Simulation summary

At the DFT-r2SCAN level, Ba₂Au₃InAl₄ (space group P-4m2, No. 115) (remark: metallic, and in good metals electrons carry most of the heat) shows a bulk modulus divided by modulus of rigidity of 2.21, a longitudinal wave speed c_L of 3.78 km/s, a transverse elastic wave velocity v_t of 2.01 km/s, a Debye sound velocity v_D of 2.24 km/s, a Debye temperature θ_D of 234 K and a κ_L,min of 0.53 W m⁻¹ K⁻¹.

According to r2SCAN+rVV10, Na₂PSe₂S (space group C2/m, No. 12) has an E above hull of 7 meV per atom, a cohesive energy of 3.27 eV per atom and a crystal density of 3.03 g/cm^3.

According to r2SCAN+U+rVV10, CsNiVBr6 (space group C2) has a formation energy from the elements of -1.12 eV per atom.

According to DFT-r2SCAN, ScNiRhIr (space group Pmmm, No. 47) has an interband contribution to ε_2 at 0.5 eV of 42, an interband contribution to ε_2 at 0.75 eV of 57, an interband contribution to ε_2 at 1 eV of 66, an interband contribution to ε_2 at 1.25 eV of 60, an interband contribution to ε_2 at 1.5 eV of 33 and an interband contribution to ε_2 at 2 eV of 18.

At the DFT-r2SCAN level, MgAgZnAl₂ (space group I4mm, No. 107) shows a zinc electric field gradient (V_zz) of -5.43 ×10²¹ V/m², an EFG asymmetry (Zn) of 0.00, a size of the Zn NMR quadrupolar coupling C_Q of 16.0 MHz, a position of the highest-frequency peak in the zinc NQR spectrum of 4.80 MHz, an aluminum electric field gradient (V_zz) of -0.22 ×10²¹ V/m² and an EFG asymmetry (Al) of 0.04.

According to DFT-r2SCAN, BaCaPt₂Sn₄ (space group Amm2, No. 38) has a mean Ba Bader volume of 26.2 Å3, a mean Ca Bader volume of 15.9 Å3, a mean Pt Bader volume of 27.0 Å3 and a mean Sn Bader volume of 27.0 Å3.

At the r2SCAN+rVV10 level, CeAuBr₆ (space group C2/m, No. 12) shows a calculated E_gap of 0.22 eV.

According to DFT-HSE06, Bi₇Sb₅ (space group Cm, No. 8) has a bandgap calculated with spin–orbit coupling (SOC) of 0.00 eV.